Task: estimate the PBE result for Co4GaGe3 (Pmc21) (at 1.5 GPa).
Answer: V/N 13.2 Å^3/atom

Task: estimate the PBEsol result for NiCu5 (P4/mmm) (+1% uniaxial strain along [100], other dimensions held).
Answer: average nearest-neighbor distance 2.495 Å, minimum first-shell distance around Ni 2.479 Å and longest center-to-vertex distance in the Ni coordination polyhedron 2.535 Å

Task: estimate the HSE06@PBE result for Sr2HfZrN4 (C2/m).
Answer: calculated Eg 1.26 eV

Q: What does WC give for AgGaSeS (I212121) (-3% biaxial strain in the (001) plane)?
A: The effective mass of electrons is 0.09 m_0.